DFT results

* L12 FeNi$_{3}$: r2SCAN site magnetic moment (max.) 3.19 μ_B, net magnetization 1.43 T, modulus of the electron spin polarization P(E$_{F}$) 57 %, energy change from FM to the most stable non-FM ordering 112 meV per magnetic atom; vs lab value: ordered moment = 3 μB (for Fe, ordered alloy, approximate value, neutron scattering), saturation magnetisation = 1.265 T (Cu3Au (L1_2) type, ordered, 298 K)
* Zr$_{2}$Cr$_{3}$Si$_{5}$ (Fmmm): r2SCAN site magnetic moment (max.) 2.04 μ_B, net magnetization 0.27 T, modulus of the electron spin polarization P(E$_{F}$) 10 %, energy change from FM to the most stable non-FM ordering -104 meV per magnetic atom
* monoclinic Mo3MnC2 (Pc): r2SCAN site magnetic moment (max.) 2.90 μ_B, net magnetization 0.00 T, modulus of the electron spin polarization P(E$_{F}$) 0.00 %, energy change from FM to the most stable non-FM ordering -39 meV per magnetic atom
* Hf2Co3IrIn2 (Pn-3m): r2SCAN site magnetic moment (max.) 1.50 μ_B, net magnetization 0.00 T, modulus of the electron spin polarization P(E$_{F}$) 0.00 %, energy change from FM to the most stable non-FM ordering -83 meV per magnetic atom
* Sr$_{2}$LaCo$_{3}$O$_{8}$ (Pbcm): r2SCAN+U site magnetic moment (max.) 2.74 μ_B, net magnetization 0.00 T, modulus of the electron spin polarization P(E$_{F}$) 0.00 %, energy change from FM to the most stable non-FM ordering -22 meV per magnetic atom
* MnB4 (Pnnm): r2SCAN site magnetic moment (max.) 0.74 μ_B, net magnetization 0.00 T, modulus of the electron spin polarization P(E$_{F}$) 0.00 %, energy change from FM to the most stable non-FM ordering -15 meV per magnetic atom
* MnCo$_{4}$Ru$_{2}$B$_{5}$ (P$\bar{3}$m1): r2SCAN site magnetic moment (max.) 3.92 μ_B, net magnetization 0.00 T, modulus of the electron spin polarization P(E$_{F}$) 0.00 %, energy change from FM to the most stable non-FM ordering -95 meV per magnetic atom
* NiFe$_{2}$SiO$_{6}$ (Pnma): r2SCAN+U site magnetic moment (max.) 3.85 μ_B, net magnetization 0.00 T, energy change from FM to the most stable non-FM ordering -81 meV per magnetic atom